Compound & Symmetry & System & Theory & Remark & Result \\
\hline
Ba4 Bi1 Sb3 Zn2 & No. 8 & - & HSE06 & - & volume per atom 37.1 Å3/atom \\
Cu3 Ni1 Pt2 & No. 141 & - & HSE06 & - & calculated E_gap 0.00 eV \\
Cs1 H4 K1 Pd1 & No. 119 & Ba_{Cs} defect, 1/4 substitution & MACE-MPA-0 (machine-learned potential) & - & substitutional energy -1.23 eV \\
YCo2Si2 & I4/mmm & - & rev-vdW-DF2 & doubtful: it includes the strain energy of another functional's geometry & ΔHf -0.85 eV/atom \\
tetragonal YC2 & No. 139 & (001) slab, film thickness 9.2 Å & r²SCAN & - & average distance from each atom to its closest neighbor 1.654 Å; geometric slab thickness excluding atomic radii 7.456 Å; closest atom–atom distance 1.287 Å \\
Nb9 Ni1 Pt17 & No. 44 & - & AM05 & - & density of states N(E) averaged over approximately EF ± 0.4 eV 0.580 states/eV per atom \\
C2 In1 Zn1 Zr4 & No. 187 & Ga_{Zn} defect, 1/4 substitution & r²SCAN & - & density of states N(E) averaged over approximately EF ± 0.4 eV 0.488 states/eV per atom \\
Pd8Au2Te & C2/m & (100) surface, 20.6 Å film & r2SCAN+SOC & doubtful: it includes the strain energy of another functional's geometry & surface formation energy 1.63 J/m² \\
Zn7S5SeTe & R3m & neutral Se-on-S antisite (site 1 of 5), 42-atom cell & r²SCAN & - & mean radial shift ⟨Δr⟩ of the defect's first neighbours (negative if inward) 0.087 Å; largest displacement of a host atom 0.089 Å \\
ordered Sn0.25Ge0.75 & No. 122 & neutral H_{i} defect, 32-atom supercell & r²SCAN & - & density of states N(E) averaged over approximately EF ± 0.4 eV 0.142 states/eV per atom \\
C7 Ta5 V2 & No. 166 & N_{C} defect (site 3 of 4), with 4.76% nitrogen & r2SCAN+SOC & - & density of states N(E) averaged over approximately EF ± 0.4 eV 0.380 states/eV per atom \\
Ti2NbSi2 & P4/mbm & neutral Nb vacancy, 30-atom cell & LDA & - & density of states N(E) averaged over approximately EF ± 0.4 eV 0.623 states/eV per atom \\
ordered Rb0.5Li0.5Br & No. 71 & neutral V_{Li} defect, 40-atom supercell & r2SCAN+D4 & - & total spin magnetic moment of the cell 1 μB; maximum spin magnetic moment on a single atom 0.358 μB \\
Cu2 Se2 Sr1 & No. 164 & (11-20) slab, film thickness 8.2 Å & HISS & - & E_vac − E_CBM 2.35 eV \\
Mg2 O4 Zr1 & No. 12 & (010) slab, film thickness 6.6 Å & HSE06 & - & surface formation energy 1.25 J/m² \\
Ga1 Ni1 V1 & No. 194 & (10-10) slab, film thickness 10.7 Å & GGA-PBEsol & - & workfunction 5.12 eV \\
Ni5 Si1 Zr1 & No. 123 & Fe_{Ni} defect (12-fold site), 1/20 substitution & r²SCAN & - & density of states N(E) averaged over approximately EF ± 0.4 eV 0.352 states/eV per atom \\
Hf3 S8 Sr2 & No. 12 & Se_{S} defect (site 2 of 3), 1/16 substitution & OFR2 & - & calculated width of the largest electronic gap close to EF 1.738 eV; calculated HOMO-LUMO gap 1.738 eV \\
As1 In4 N3 & No. 156 & (11-20) slab, film thickness 7.3 Å & r²SCAN & - & ionization energy 4.98 eV \\
Fe1 Nb3 Zr2 & No. 166 & - & TASK & - & density of states N(E) averaged over approximately EF ± 0.4 eV 0.793 states/eV per atom \\
lithium niobate-type ZnGeO3 & - & Rh_{Zn} defect, 1/8 substitution & r²SCAN & - & a 5.044 Å; unit cell dimension c 13.26 Å; average distance from the dopant site to its 3 nearest neighbors 2.022 Å; ΔV_atom/V_atom 2.687 % \\
Al4 Pd5 Ta1 & No. 123 & - & PET-OMat-S (machine-learned potential) & - & bulk modulus B0 157 GPa \\
Ge1 Hf1 Ir1 & No. 186 & - & BEEF-vdW & - & density of states N(E) averaged over approximately EF ± 0.4 eV 0.589 states/eV per atom \\
Al4 Co3 Fe1 Mn4 & No. 107 & - & MACE-MPA-0 (machine-learned potential) & - & ΔHf -0.29 eV/atom \\